Simulation summary

(2×2) phase of fcc-site O on Ir(111) at 1/4 ML coverage, surface Ir atom (bonded to 9 Ir, and to N of the adsorbate; 1.1 Å below the adsorbate-free surface's top heavy atom) beside intact adsorbed SiH3(NMe2), θ = 0.98 nm⁻² by r2SCAN+rVV10 (remark: at best metastable, as a reacted form is lower) → shortest Ir–Ir bond length 2.72 Å, maximum Ir–Ir bond length 2.83 Å, d(Ir–N_ads) 2.28 Å